WMoSe2Te2 (space group P-6m2)
functional: optB88-vdW
lowest zone-center optical phonon frequency (negative if imaginary): 20.14 1/cm

MgAg3 (space group Cmmm, #65)
functional: PET-OMAD-S (machine-learned potential)
lowest zone-center optical phonon frequency (negative if imaginary): 58.41 1/cm